{"compound": "FSG (SiOF) with 7 at.% F (modeled as Si36F8O68)", "system": "reaction Si-F + H2 → Si-H + HF of one molecule with one Si-F bond, at one 1.59 Å bond picked for a low transition state, with the attacked Si bonded to F at 1.59, O at 1.61, O at 1.61 and O at 1.61 Å, and the leaving F to 1 Si, with the molecule beside it, before it reacts", "method": "r2SCAN+rVV10", "remark": "the glass is a bond-switching model", "separation between the Si under attack and the departing F [Å]": 1.59, "Si···H separation of the attacked centre and the guest molecule's attacking atom [Å]": 4.75, "H–H separation between the attacking and transferring atoms of the molecule [Å]": 0.75, "internuclear distance r from the migrating H to the leaving-group F [Å]": 3.54}